DFT results

[LC-ωPBE-D3(BJ)/SMD//B3LYP-D4] aqueous-phase reaction of OH⁻ with Si(OH)3-SiH3 (Si cluster model) that breaks the Si-Si bond, plus 3 explicit H2O, etchant conc. 1 M, proceeding associatively (remark: this method missed its lab check): Gibbs free energy change from the separated reactants to the product complex at 25 °C = -107.8 kJ mol⁻¹
[ωB97M-V/C-PCM//B3LYP-D4] the aqueous cleavage of the Ti-O bond of Ti(OH)2F-OTi(OH)3 (a cluster model of TiO2) by HCl, 3 further explicit waters, etchant at 1 mol/L, its parts already together, a path on which the metal first binds the new group (remark: this method missed its lab check; includes the metal's uptake of water; the metal may hold too few waters; forms with a further bridge, which can be much lower, were left out): Gibbs free energy change from the separated reactants to the product complex at 25 °C = 15.6 kJ mol⁻¹
[ωB97M-V/C-PCM//B3LYP-D4] aqueous cleavage of the In-O bond of [In(OH)3-OSi(OH)3]⁻ (a cluster model of a silicate of In) by HF with H3O⁺, 1 M pre-complexed etchant, +3 explicit H2O, new metal-ligand bond forms first (remark: this method missed its lab check; includes the metal's uptake of water; the metal may hold too few waters; forms with a further bridge, which can be much lower, were left out): Gibbs free energy change from the separated reactants to the product complex at 25 °C = -105.6 kJ mol⁻¹
[r2SCAN-D4/SMD//B3LYP-D4] Si–O scission in Si(OH)2F-OH by HF2⁻(aq), plus 3 explicit H2O, etchant conc. 1 M, proceeding associatively (remark: this method missed its lab check): Gibbs free energy change from the separated reactants to the product complex at 25 °C = -19.3 kJ mol⁻¹